- reaction Rh(acac)(cod)(g) + 3/2 CH3CH(CH3)OH(g) → Rh(s) + 3/2 CH3C(CH3)O(g) + CH2CO(g) + 5 C2H4(g) + CO(g), acac: acetylacetonate, cod: 1,5-cyclooctadiene: optB88-vdW//rev-vdW-DF2 (remark: this method missed its lab check, putting depositions too far uphill) electronic contribution to the reaction energy 5.69 eV, reaction Gibbs energy at 200 °C with all gaseous species at partial pressures of 1 bar -0.05 eV, reaction Gibbs energy at 300 °C with all gaseous species at partial pressures of 1 bar -1.12 eV, reaction Gibbs energy at 400 °C with all gaseous species at partial pressures of 1 bar -2.17 eV
- formation of solid molybdenum from MoF5(g) and 5/3 (CH3)3CNH2(g) with evolution of 5/3 CH3C(CH2)CH3(g), 5/6 N2(g) and 5 HF(g): r2SCAN+rVV10//rev-vdW-DF2 (remark: this method missed its lab check, putting depositions too far uphill) electronic contribution to the reaction energy 3.79 eV, reaction Gibbs energy at 200 °C with all gaseous species at partial pressures of 1 bar 0.28 eV, reaction Gibbs energy at 300 °C with all gaseous species at partial pressures of 1 bar -0.38 eV, reaction Gibbs energy at 400 °C with all gaseous species at partial pressures of 1 bar -1.04 eV
- reaction RuH2(PF3)4(g) + 1/4 (CH3)3CNH2(g) → Ru(s) + 4 PF3(g) + CH4(g) + 1/4 NH3(g): rev-vdW-DF2 (remark: this method missed its lab check, putting depositions too far uphill) electronic contribution to the reaction energy 1.48 eV, reaction Gibbs energy at 200 °C with all gaseous species at partial pressures of 1 bar -1.65 eV, reaction Gibbs energy at 300 °C with all gaseous species at partial pressures of 1 bar -2.26 eV, reaction Gibbs energy at 400 °C with all gaseous species at partial pressures of 1 bar -2.86 eV